{"compound": "monoclinic ZrO2", "space_group": "P21/c", "system": "Ge on Zr's site next to Si on Zr's site, charge -1, spin 1/2, about C1 symmetry, nucleus: O with 1 Ge at 1.87 Å and 2 Zr at 2.09 to 2.13 Å, 1.87 Å from the atom with the most spin", "method": "DD-PBE0 on HSE06 geometries", "remark": "this charge is never the stable one", "isotropic ¹⁷O hyperfine constant A_iso [MHz]": -18.3, "anisotropic part b of the ¹⁷O hyperfine interaction (A∥ = a_iso + 2b) [MHz]": -9.84, "quadrupolar coupling constant χ of oxygen-17 [MHz]": -2.87, "spin density integrated over the atom's Voronoi cell [electrons]": 0.057}
{"compound": "wurtzite AlN with Zn on 8.33% of the cation sites and Ti on 8.33% of the cation sites", "system": "(0001) film at +1% biaxial strain, one quasi-random Al40Zn4Ti4N48 cell, uniform polarization reversal through the layered hexagonal structure", "method": "DFT-r2SCAN", "remark": "not checked against measurements", "ferroelectric switching energy barrier [meV per formula unit]": 293.4, "energy difference between the reversed and initial states at fixed dopant positions [meV per formula unit]": 3.6, "Ps = ΔP/2 along the c axis [μC/cm²]": 125.5}
{"compound": "the reaction Al(N(CH3)2)(Cp)* → Al(N(CH3)2)* + (Cp)* on Al/Cu-terminated θ-CuAl2(101)", "method": "harmonic transition-state theory on RPBE//rev-vdW-DF2", "200 °C forward rate constant, log10(k/s⁻¹)": 6.6, "300 °C forward rate constant, log10(k/s⁻¹)": 7.6, "400 °C forward rate constant, log10(k/s⁻¹)": 8.4, "base-10 logarithm of the per-site reverse rate constant in s⁻¹ at 300 °C and unit coverages": 10.5}
{"compound": "wurtzite CdS (P6₃mc) in which Ga replaces 6.25% of the Cd atoms, a dopant density of 1.2×10²¹ cm⁻³", "system": "periodic dopant array, charge state q = 0, cell fixed to the undoped r2SCAN+rVV10 lattice, no SOC", "method": "TASK on r2SCAN geometries", "remark": "not checked against measurements", "change in energy on doping of the lowest level arising from the conduction band edge splitting [eV]": -0.405, "CB-edge spectral weight in the lowest split level [%]": 73, "doping-induced energy shift of the second level from the bottom of the split CB edge manifold [eV]": 0.545, "spectral weight of the second-lowest level of the split conduction band edge [%]": 24}
{"compound": "polar o-ZrO2 co-doped with cation-site Al (6.25%) and anion-site Cl (3.12%)", "system": "relaxed lattice parameters and positions (zero stress), one Zr30Al2O62Cl2 SQS, no configurational averaging", "method": "r2SCAN+rVV10", "one third of the trace of the static dielectric tensor at fixed strain": 26.2, "ε11^S (static, a = long axis)": 20.0, "b-axis static k value at fixed strain": 27.8, "static dielectric constant along the polar c axis at fixed strain": 30.8}
{"compound": "amorphous ternary oxide containing indium and gallium in a mole ratio of 3 to 1", "system": "O atom (bonded to 2 In and 2 Ga at 1.99 to 2.14 Å), no defects, quench #8", "method": "HSE06 on r2SCAN geometries", "remark": "such values missed their lab check; a learned potential made the glass", "¹⁷O quadrupole coupling constant (C_Q) [MHz]": -0.98}
{"compound": "RhAl", "space_group": "Pm-3m", "system": "Ru on Al's site", "method": "optB86b-vdW on r2SCAN geometries", "remark": "not checked against measurements", "solution energy of Ru relative to bulk Ru and bulk Al [eV]": 3.65}
{"compound": "monoclinic HfO2", "space_group": "P21/c", "system": "Lu on Hf's site next to Ti on Hf's site, charge +2, spin 3/2, about C1 symmetry, nucleus: O with 2 Hf at 2.12 to 2.23 Å and 1 Lu at 2.29 Å, 5.08 Å from the atom with the most spin", "method": "r2SCAN on HSE06 geometries", "quadrupolar coupling constant χ of oxygen-17 [MHz]": -11.0, "spin density integrated over the atom's Voronoi cell [electrons]": 0.657}
{"compound": "diamond cubic Si", "space_group": "Fd-3m", "system": "Al on Si's site next to interstitial C, net spin 0 μB at charge +1 and 1 μB at charge 0, in a metastable form at charge 0", "method": "DFT-r2SCAN", "remark": "it has rearranged away from the named sites; the same atoms are lower as another defect; from an extrapolated curve; such barriers missed their lab check, and real ones can be far lower", "classical thermal barrier for electron capture from the 1D configuration-coordinate model, starting charge state +1 [eV]": 1.16}
{"compound": "cubic BAs", "system": "Er substituting for B, with the pure elements as reservoirs", "method": "DFT-HSE06", "remark": "the guest's 4f shell is frozen; not checked against measurements", "defect formation energy E^f for a mid-gap Fermi level [eV]": 3.94, "thermodynamically stable charge state at EF = E_VBM + Eg/2 [e]": 0.00, "energy of formation for net charge +2 with the electron chemical potential at the VBM [eV]": 3.14, "energy of formation for net charge 0 with the electron chemical potential at the VBM [eV]": 3.94}
{"compound": "amorphous In-Zn oxide (In:Zn = 5:1)", "system": "O atom (neighbours In at 2.01 Å (which has 5 O), In at 2.02 Å (6 O), In at 2.08 Å (6 O); 2.73 Å from the defect) at interstitial H (charge -1; as H on metal; nearest metals In at 1.9 Å, In at 1.9 Å, In at 3.1 Å, In at 3.3 Å and Zn at 3.4 Å)", "method": "DFT-r2SCAN", "remark": "such values missed their lab check; a learned potential made the glass; usually not the lowest form at this charge", "¹⁷O quadrupole coupling constant (C_Q) [MHz]": 4.77, "asymmetry ηQ of the quadrupole coupling tensor": 0.07}
{"compound": "HfO2 in the tetragonal P42/nmc phase with 3.12% lanthanum and 3.12% vanadium substitution on the cation sublattice", "system": "relaxed lattice parameters and positions (zero stress), one Hf30LaVO64 SQS, no configurational averaging", "method": "DFT-PBEsol", "remark": "the same calculation in r2SCAN+rVV10 missed its lab check; the tetragonal cell is distorted, and is tetragonal only on average", "total energy difference with respect to the polar Pca2_1 polymorph [meV per formula unit]": 23.7}